Calculated properties

formula & method & remark & result \\
\hline
SiHSiH_ad → 2 SiH_ad on Ru(10$\bar{1}$5) & harmonic transition-state theory on rev-vdW-DF2 & this method missed its lab check on barriers & log10 of the backward rate constant in s⁻¹ (300 °C, per site at unit coverages) 3.8 \\
loss of one F atom from adsorbed Al(CH$_3$)$_3$F to the Mo(321) surface, leaving Al(CH$_3$)$_3$* and F* & harmonic transition-state theory on r2SCAN+rVV10//rev-vdW-DF2 & the same calculation in rev-vdW-DF2 missed its lab check on barriers; only an estimate, as no saddle converged & log10 of the backward rate constant in s⁻¹ (300 °C, per site at unit coverages) 1.5 \\
HCN_ads → CN_ads + H_ads on silicon-terminated TiSi$_2$(111) with the C54 structure & harmonic transition-state theory on optB88-vdW//rev-vdW-DF2 & the same calculation in rev-vdW-DF2 missed its lab check on barriers; the surface itself rearranges & log10 of the backward rate constant in s⁻¹ (300 °C, per site at unit coverages) 6.3 \\
CH$_2$NH$_2$* → CH$_2$* + NH$_2$* on hex. MoSi$_2$(10$\bar{1}$1) (Si-term.) & harmonic transition-state theory on RPBE//rev-vdW-DF2 & - & log10 of the backward rate constant in s⁻¹ (300 °C, per site at unit coverages) -5.8 \\
decomposition of adsorbed cyclo[CH$_2$CH$_2$CH$_2$CH$_2$CH$_2$CH$_2$] to adsorbed cyclo[CH$_2$CH$_2$CH$_2$CH$_2$CH$_2$CH] and adsorbed H on Si-terminated tetragonal WSi$_2$(112) & harmonic transition-state theory on RPBE//rev-vdW-DF2 & - & log10 of the backward rate constant in s⁻¹ (300 °C, per site at unit coverages) -5.3; log10 of the reaction probability per collision from the gas (300 °C) -18.1 \\
reaction Al(CH3CH(CH2)CH3)2(CH3)* → Al(CH3CH(CH2)CH3)2* + CH3* on Al-terminated Al3Ta(110) & harmonic transition-state theory on r2SCAN+rVV10//rev-vdW-DF2 & the same calculation in rev-vdW-DF2 missed its lab check on barriers & log10 of the backward rate constant in s⁻¹ (300 °C, per site at unit coverages) 9.8; log10 of the reaction probability per collision from the gas (300 °C) 0.0 \\
reaction NbCp(CO)4* + H* → Nb(CO)4* + CpH* on Si-terminated NbSi2(10-12) & harmonic transition-state theory on optB88-vdW//rev-vdW-DF2 & the same calculation in rev-vdW-DF2 missed its lab check on barriers; the surface itself rearranges; the saddle is only one stage's, and another may be higher; the barrier may be far too high, as the path may not begin at the reactant's lowest pose; DFT didn't follow the whole path & log10 of the backward rate constant in s⁻¹ (300 °C, per site at unit coverages) -6.2 \\
elementary step Si$_3$H$_8$* → SiH$_3$SiHSiH$_3$* + H* on the Ni-terminated (100) surface of δ-Ni$_2$Si (axes b < a < c) & harmonic transition-state theory on r2SCAN+rVV10//rev-vdW-DF2 & the same calculation in rev-vdW-DF2 missed its lab check on barriers; a bond is so stretched that an adsorbate may be little more than its pieces; the barrier may be too low, as DFT didn't follow the whole path; it probably has a faster way to split & log10 of the backward rate constant in s⁻¹ (300 °C, per site at unit coverages) 0.6 \\